DFT results

DD-PBE0 on HSE06 geometries gives Ca on Al's site next to Sc on Al's site in wurtzite AlN (P63mc) (charge +1, spin 1, about Cs symmetry, nucleus: Ca with 5 N at 2.18 to 2.75 Å, part of the defect, 2.22 Å from the atom with the most spin) (remark: the isotropic part lacks core polarization) a ⁴³Ca Fermi contact coupling of -24.4 MHz and an anisotropic ⁴³Ca hyperfine constant b (A∥ = a + 2b) of -3.62 MHz. hybrid DFT (HSE06) gives Ca on Al's site next to interstitial Cu in α-Al2O3 (R-3c) (charge -1, spin 1/2, about C3 symmetry, nucleus: Ca with 9 O at 2.04 to 2.80 Å, part of the defect, 2.7 Å from the atom with the most spin) (remark: this charge is never the stable one; the isotropic part lacks core polarization) a ⁴³Ca Fermi contact coupling of -1.01 MHz and an anisotropic ⁴³Ca hyperfine constant b (A∥ = a + 2b) of -0.08 MHz. r2SCAN on HSE06 geometries gives a complex of a Fe atom occupying a Ga lattice site and a Ca atom occupying a Ga lattice site in wurtzite gallium nitride (charge -1, spin 5/2, about Cs symmetry, nucleus: Ca with 4 N at 2.22 to 2.24 Å, part of the defect, 3.17 Å from the atom with the most spin) (remark: the isotropic part lacks core polarization) a ⁴³Ca Fermi contact coupling of -0.74 MHz and an anisotropic ⁴³Ca hyperfine constant b (A∥ = a + 2b) of -0.18 MHz. r2SCAN on HSE06 geometries gives a complex of an O vacancy defect and a Ca atom occupying a Ga lattice site in monoclinic gallium oxide (charge 0, spin 1/2, on the O site with 3 Ga at a mean 1.91 Å and the Ga site with 6 O at a mean 2.00 Å, about C1 symmetry, nucleus: Ca with 5 O at 2.14 to 2.31 Å, part of the defect, 3.21 Å from the atom with the most spin) (remark: this charge is never the stable one; the isotropic part lacks core polarization) a ⁴³Ca Fermi contact coupling of -26.7 MHz and an anisotropic ⁴³Ca hyperfine constant b (A∥ = a + 2b) of -3.15 MHz.